Calculated properties

With r2SCAN+rVV10 with HSE06 band edges, we obtain for Sc2Se3(001) [Fddd] contacted by Pd(110) [Fm-3m] (remark: this method failed a lab check: a barrier's change between two metals on one substrate) an electron barrier of 0.43 eV and a hole barrier of 0.82 eV.
With r2SCAN+rVV10 with HSE06 band edges, we obtain for CdAs2O6(10-11) [P-31m] contacted by NiB(111) [Cmcm] (remark: this method failed a lab check: a barrier's change between two metals on one substrate) an electron barrier of 0.66 eV and a hole barrier of 3.56 eV.
Calculations on As2Se3(010) [P2_1/c] contacted by NbSi2(0001) [P6_222] with r2SCAN+rVV10 with HSE06 band edges (remark: this method failed a lab check: a barrier's change between two metals on one substrate) yield an electron barrier of 1.10 eV and a hole barrier of 0.86 eV.
With r2SCAN with HSE06 band edges, we obtain for the Nb3In/6H-SiC(000-1) contact (remark: this method failed its lab check) an electron barrier of 1.55 eV and a hole barrier of 1.36 eV.
Calculations on TeO2(100) [P4_12_12] contacted by YRh2(111) [Fd-3m] with r2SCAN+rVV10 with HSE06 band edges (remark: this method failed a lab check: a barrier's change between two metals on one substrate) yield an electron barrier of 2.08 eV and a hole barrier of 2.05 eV.
Calculations on the Zr3Ir/ZnO(10-10) contact with r2SCAN with HSE06 band edges (remark: this method failed its lab check) yield an electron barrier of -0.25 eV and a hole barrier of 2.75 eV.
With r2SCAN+rVV10 with HSE06 band edges, we obtain for HfZrO4(001) [P-1] [baddeleyite (001)] contacted by Mn2Au(001) [I4/mmm] (remark: this method failed a lab check: a barrier's change between two metals on one substrate) an electron barrier of 1.06 eV and a hole barrier of 4.30 eV.
With r2SCAN+rVV10 with HSE06 band edges, we obtain for PtO2(110) [Pnnm] contacted by RuO2(110) [P4_2/mnm] (remark: this method failed a lab check: a barrier's change between two metals on one substrate) an electron barrier of 0.87 eV and a hole barrier of 1.25 eV.
Calculations on amorphous Y2O3 on InGaP2 with r2SCAN with hybrid band edges (remark: a learned potential made the glass; this method failed its lab check) yield an electron barrier of 1.653 eV and a hole barrier of 2.069 eV.
With r2SCAN+rVV10 with HSE06 band edges, we obtain for the interface between Sb(0001) and Ta2O5(110) an electron barrier of 2.42 eV.
Calculations on Tl(0001) on NaCl(110) (rock salt structure) with r2SCAN+rVV10 with HSE06 band edges yield an electron barrier of 2.36 eV.
With DFT-r2SCAN, we obtain for S in place of Si at the interface of CoSi2(110) on Si(110) (1.59×10¹⁴ per cm²) (remark: an idealized interface; this method failed its lab check) an electron barrier of 0.25 eV and a hole barrier of 0.53 eV.